Task: estimate the r2SCAN with semicore states result for an O atom (bonded to 3 In and 2 Zn at 2.08 to 2.43 Å) in amorphous InGaZnO4 (cooled at 270 K/ps) (defect-free, quenched sample 7) (remark: such values missed their lab check; a learned potential made the glass).
Answer: quadrupole coupling C_Q of ¹⁷O 1.76 MHz

Q: What does transition-state theory on HSE06-D3(BJ)//r2SCAN+rVV10 give for the reaction O-H* + benzaldehyde → O-(benzaldehyde·H)* on a-SiO2 slab with 4.1 surface OH per nm² (surface cell area 1.45 nm², p = 10 Pa) (remark: r2SCAN+rVV10 missed its lab check on sticking probabilities; one patch of a glass that a learned potential made; the product can fall back, so it assumes a further step that takes 1 s; the slab has a lower form)?
A: The log10 of the net rate per site in s⁻¹, ignoring competing reactions (150 °C) is -5.9, the log10 of the net rate per site in s⁻¹, ignoring competing reactions (250 °C) is -6.2, the log10 of the net rate per site in s⁻¹, ignoring competing reactions (350 °C) is -7.6 and the log10 of the net rate per site in s⁻¹, ignoring competing reactions (450 °C) is -8.7.